Simulation summary

crystal & space group & case & theory & theoretical band gap [eV] \\
\hline
Sc4CdPb & P-6m2 & under uniaxial strain of +3% in the [1-100] direction & DFT (PBEsol) & 0.00 \\